At the WC level, hafnium zirconium vanadium antimonide (Hf4Zr2VSb2) (Amm2) (remark: doubtful: it includes the strain energy of another functional's geometry) shows a Zr6VSb2–Hf6VSb2 mixing energy (P-62m endmembers as reference) of 23.22 meV atom⁻¹.